Q: What does HSE06 ΔSCF on r2SCAN geometries give for a Zn atom (neighbours O at 2.04, 2.04, 2.04 and 2.39 Å; H at 1.64 Å; nearest metal Ga at 2.92 Å; 1.64 Å from the defect) at an O vacancy holding one H (charge -1; as H on metal; the missing O was bonded to 1 In, 1 Ga and 1 Zn; nearest metals Ga at 1.6 Å, Zn at 1.7 Å, In at 2.5 Å, Zn at 3.2 Å and Ga at 3.2 Å) in non-crystalline In–Ga–Zn oxide with [In]:[Ga]:[Zn] = 1:2:1 (remark: not checked against measurements; a learned potential made the glass; metals trap two of the electrons, and in HSE06 such forms are almost never as stable as charge +1; without the cell's charged background, about 0.2 eV higher per unit of positive charge)?
A: The Zn 2p XPS binding energy shift vs. the mean over Zn atoms in the defect-free film is 0.09 eV.

Q: What does HSE06 ΔSCF give for a Zn atom (bonded to 3 O at 1.99 to 2.06 Å and 1 N at 2.00 Å; bonded to the added N; 7.0 Å into the amorphous InGaZn4O7 from the interface) at N on O's site with added H (charge 0; 6.8 Å into the amorphous InGaZn4O7 from the interface) in a stack of a-HfO2/a-InGaZn4O7 stack (remark: atoms' shifts narrowly missed their lab check; one small model of the interface)?
A: The defect-induced shift in the Zn 2p binding energy of the same atom is -0.05 eV.

Task: estimate the LAK ΔSCF on r2SCAN geometries result for a Zn atom (neighbours O at 1.84, 1.86 and 1.95 Å; nearest metal Zn at 2.91 Å; 2.44 Å from the defect) at interstitial H (charge +1; as a hydroxyl; nearest metals Zn at 2.3 Å, Zn at 2.4 Å, In at 2.6 Å, In at 2.8 Å and In at 2.9 Å) in amorphous In-Zn-O with In:Zn = 1:3 (remark: not checked against measurements; a learned potential made the glass; without the cell's charged background, about 0.2 eV higher per unit of positive charge).
Answer: Zn 2p XPS binding energy shift vs. the mean over Zn atoms in the defect-free film 0.76 eV

Q: What does LAK ΔSCF on r2SCAN geometries give for a Zn atom (neighbours O at 1.96, 1.99, 2.04 and 2.17 Å; nearest metal Zn at 3.00 Å; 2.27 Å from the defect) at interstitial H (charge +1; as a hydroxyl; nearest metals Zn at 2.3 Å, Zn at 2.5 Å, Ga at 2.6 Å, Zn at 2.8 Å and Zn at 2.9 Å) in amorphous Ga-Zn-O with Ga:Zn = 1:2 (remark: not checked against measurements; a learned potential made the glass; without the cell's charged background, about 0.2 eV higher per unit of positive charge)?
A: The Zn 2p XPS binding energy shift vs. the mean over Zn atoms in the defect-free film is 0.18 eV.